Simulation summary

cubic perovskite CaH3Ni, r2SCAN-relaxed structure | HSE06 + Boltzmann transport with a constant mean free path (remark: not checked against measurements) | transverse orbital magnetoresistance Δρ/ρ (averaged over three axes, with field times mean free path at 100 T nm) 0.34 % | transverse orbital magnetoresistance Δρ/ρ (averaged over three axes, with field times mean free path at 1000 T nm) 13 % | longitudinal orbital magnetoresistance Δρ/ρ (averaged over three axes, with field times mean free path at 100 T nm) 0.067 % | longitudinal orbital magnetoresistance Δρ/ρ (averaged over three axes, with field times mean free path at 1000 T nm) 1.1 %
Cd2Cs5Tl11 in Amm2, DFT-r2SCAN optimised structure, a_0 < c_0 < b_0 | HSE06 + Boltzmann transport with a constant mean free path (remark: not checked against measurements) | transverse orbital magnetoresistance Δρ/ρ (averaged over three axes, with field times mean free path at 100 T nm) 4.9 % | transverse orbital magnetoresistance Δρ/ρ (averaged over three axes, with field times mean free path at 1000 T nm) 97 % | longitudinal orbital magnetoresistance Δρ/ρ (averaged over three axes, with field times mean free path at 100 T nm) 2.9 % | longitudinal orbital magnetoresistance Δρ/ρ (averaged over three axes, with field times mean free path at 1000 T nm) 30 %
β-AgMgSb in P4/nmm, r2SCAN-relaxed structure | HSE06 + Boltzmann transport with a constant mean free path (remark: not checked against measurements) | transverse orbital magnetoresistance Δρ/ρ (averaged over three axes, with field times mean free path at 100 T nm) 1.8 % | transverse orbital magnetoresistance Δρ/ρ (averaged over three axes, with field times mean free path at 1000 T nm) 85 % | longitudinal orbital magnetoresistance Δρ/ρ (averaged over three axes, with field times mean free path at 100 T nm) 0.22 % | longitudinal orbital magnetoresistance Δρ/ρ (averaged over three axes, with field times mean free path at 1000 T nm) 4.1 %
Pb3Zr5 in P6_3/mcm, r2SCAN-relaxed structure | HSE06 + Boltzmann transport with a constant mean free path (remark: not checked against measurements) | transverse orbital magnetoresistance Δρ/ρ (averaged over three axes, with field times mean free path at 100 T nm) 1.9 % | transverse orbital magnetoresistance Δρ/ρ (averaged over three axes, with field times mean free path at 1000 T nm) 55 % | longitudinal orbital magnetoresistance Δρ/ρ (averaged over three axes, with field times mean free path at 100 T nm) 0.90 % | longitudinal orbital magnetoresistance Δρ/ρ (averaged over three axes, with field times mean free path at 1000 T nm) 19 %
ThSi2-type Si2Y in I4_1/amd, r2SCAN-relaxed structure | LAK + Boltzmann transport with a constant mean free path (remark: not checked against measurements) | transverse orbital magnetoresistance Δρ/ρ (averaged over three axes, with field times mean free path at 100 T nm) 2.2 % | transverse orbital magnetoresistance Δρ/ρ (averaged over three axes, with field times mean free path at 1000 T nm) 62 % | longitudinal orbital magnetoresistance Δρ/ρ (averaged over three axes, with field times mean free path at 100 T nm) 1.5 % | longitudinal orbital magnetoresistance Δρ/ρ (averaged over three axes, with field times mean free path at 1000 T nm) 27 %
BeHfSi in P6_3/mmc, r2SCAN-relaxed structure | r2SCAN+SOC + Boltzmann transport with a constant mean free path (remark: not checked against measurements) | transverse orbital magnetoresistance Δρ/ρ (averaged over three axes, with field times mean free path at 100 T nm) 6.8 % | transverse orbital magnetoresistance Δρ/ρ (averaged over three axes, with field times mean free path at 1000 T nm) 160 % | longitudinal orbital magnetoresistance Δρ/ρ (averaged over three axes, with field times mean free path at 100 T nm) 3.3 % | longitudinal orbital magnetoresistance Δρ/ρ (averaged over three axes, with field times mean free path at 1000 T nm) 41 %
SiTa2 in I4/mcm, r2SCAN-relaxed structure | HSE06 + Boltzmann transport with a constant mean free path (remark: not checked against measurements) | transverse orbital magnetoresistance Δρ/ρ (averaged over three axes, with field times mean free path at 100 T nm) 2.2 % | transverse orbital magnetoresistance Δρ/ρ (averaged over three axes, with field times mean free path at 1000 T nm) 58 % | longitudinal orbital magnetoresistance Δρ/ρ (averaged over three axes, with field times mean free path at 100 T nm) 1.2 % | longitudinal orbital magnetoresistance Δρ/ρ (averaged over three axes, with field times mean free path at 1000 T nm) 20 %
La3Nb2N6 in I4/mmm, r2SCAN structure | LAK + Boltzmann transport with a constant mean free path (remark: not checked against measurements) | transverse orbital magnetoresistance Δρ/ρ (averaged over three axes, with field times mean free path at 100 T nm) 0.93 % | transverse orbital magnetoresistance Δρ/ρ (averaged over three axes, with field times mean free path at 1000 T nm) 36 % | longitudinal orbital magnetoresistance Δρ/ρ (averaged over three axes, with field times mean free path at 100 T nm) 0.51 % | longitudinal orbital magnetoresistance Δρ/ρ (averaged over three axes, with field times mean free path at 1000 T nm) 9.0 %
K3Hg11 in Immm, r2SCAN structure, axes a < b < c | PBEsol + Boltzmann transport with a constant mean free path (remark: not checked against measurements) | transverse orbital magnetoresistance Δρ/ρ (averaged over three axes, with field times mean free path at 100 T nm) 7.3 % | transverse orbital magnetoresistance Δρ/ρ (averaged over three axes, with field times mean free path at 1000 T nm) 140 % | longitudinal orbital magnetoresistance Δρ/ρ (averaged over three axes, with field times mean free path at 100 T nm) 3.9 % | longitudinal orbital magnetoresistance Δρ/ρ (averaged over three axes, with field times mean free path at 1000 T nm) 45 %
palladinite (OPd), r2SCAN-relaxed structure | r2SCAN + Boltzmann transport with a constant mean free path (remark: not checked against measurements; it has a gap, or nearly one, in some functional, so may be no metal) | transverse orbital magnetoresistance Δρ/ρ (averaged over three axes, with field times mean free path at 100 T nm) 4.0 % | transverse orbital magnetoresistance Δρ/ρ (averaged over three axes, with field times mean free path at 1000 T nm) 120 % | longitudinal orbital magnetoresistance Δρ/ρ (averaged over three axes, with field times mean free path at 100 T nm) 1.5 % | longitudinal orbital magnetoresistance Δρ/ρ (averaged over three axes, with field times mean free path at 1000 T nm) 21 %
AlAu2Hf3 in Fd-3m, r2SCAN-relaxed structure | r2SCAN+SOC + Boltzmann transport with a constant mean free path (remark: not checked against measurements) | transverse orbital magnetoresistance Δρ/ρ (averaged over three axes, with field times mean free path at 100 T nm) 5.7 % | transverse orbital magnetoresistance Δρ/ρ (averaged over three axes, with field times mean free path at 1000 T nm) 130 % | longitudinal orbital magnetoresistance Δρ/ρ (averaged over three axes, with field times mean free path at 100 T nm) 2.5 % | longitudinal orbital magnetoresistance Δρ/ρ (averaged over three axes, with field times mean free path at 1000 T nm) 25 %
CdZr2 in I4/mmm, r2SCAN-relaxed structure | HSE06 + Boltzmann transport with a constant mean free path (remark: not checked against measurements) | transverse orbital magnetoresistance Δρ/ρ (averaged over three axes, with field times mean free path at 100 T nm) 1.2 % | transverse orbital magnetoresistance Δρ/ρ (averaged over three axes, with field times mean free path at 1000 T nm) 46 % | longitudinal orbital magnetoresistance Δρ/ρ (averaged over three axes, with field times mean free path at 100 T nm) 0.60 % | longitudinal orbital magnetoresistance Δρ/ρ (averaged over three axes, with field times mean free path at 1000 T nm) 15 %
GeNi2Zn3 in Fd-3m, r2SCAN-relaxed structure | r2SCAN+SOC + Boltzmann transport with a constant mean free path (remark: not checked against measurements) | transverse orbital magnetoresistance Δρ/ρ (averaged over three axes, with field times mean free path at 100 T nm) 3.7 % | transverse orbital magnetoresistance Δρ/ρ (averaged over three axes, with field times mean free path at 1000 T nm) 56 % | longitudinal orbital magnetoresistance Δρ/ρ (averaged over three axes, with field times mean free path at 100 T nm) 2.4 % | longitudinal orbital magnetoresistance Δρ/ρ (averaged over three axes, with field times mean free path at 1000 T nm) 36 %
antiperovskite CLa3Pb, r2SCAN-relaxed structure | HSE06 + Boltzmann transport with a constant mean free path (remark: not checked against measurements) | transverse orbital magnetoresistance Δρ/ρ (averaged over three axes, with field times mean free path at 100 T nm) 0.75 % | transverse orbital magnetoresistance Δρ/ρ (averaged over three axes, with field times mean free path at 1000 T nm) 17 % | longitudinal orbital magnetoresistance Δρ/ρ (averaged over three axes, with field times mean free path at 100 T nm) 0.19 % | longitudinal orbital magnetoresistance Δρ/ρ (averaged over three axes, with field times mean free path at 1000 T nm) 1.9 %
Bi7Cu4S12 in C2/m, r2SCAN structure, axes b < c < a | PBEsol + Boltzmann transport with a constant mean free path (remark: not checked against measurements) | transverse orbital magnetoresistance Δρ/ρ (averaged over three axes, with field times mean free path at 100 T nm) 1.8 % | transverse orbital magnetoresistance Δρ/ρ (averaged over three axes, with field times mean free path at 1000 T nm) 55 % | longitudinal orbital magnetoresistance Δρ/ρ (averaged over three axes, with field times mean free path at 100 T nm) 0.92 % | longitudinal orbital magnetoresistance Δρ/ρ (averaged over three axes, with field times mean free path at 1000 T nm) 20 %
rocksalt SbY, r2SCAN-relaxed structure | HSE06 + Boltzmann transport with a constant mean free path (remark: not checked against measurements; without dispersion, so weakly bound layers or chains may lie too far apart) | transverse orbital magnetoresistance Δρ/ρ (averaged over three axes, with field times mean free path at 100 T nm) 2.0 % | transverse orbital magnetoresistance Δρ/ρ (averaged over three axes, with field times mean free path at 1000 T nm) 110 % | longitudinal orbital magnetoresistance Δρ/ρ (averaged over three axes, with field times mean free path at 100 T nm) 0.13 % | longitudinal orbital magnetoresistance Δρ/ρ (averaged over three axes, with field times mean free path at 1000 T nm) 1.6 %